DFT results

We ran DFT (r2SCAN) on Ir1 Mg1 (space group Cmmm) and found that its reflectance at 450 nm is 52 %, its reflectance at 550 nm is 55 %, its reflectance at 633 nm is 59 % and its reflectance at 650 nm is 59 %. When Cu1 La1 Se2 (space group P21/c) is calculated with DFT (r2SCAN), the conduction-band effective mass is 0.49 m_0. When Ag2 Cl6 Cs1 La1 (space group C2/c) is calculated with r2SCAN+rVV10, the volume per atom is 32 A^3/atom. We ran r2SCAN+U on Br6 Ce1 K1 Mg1 (space group P-31c) and found that its E_f is -2.0 eV per atom.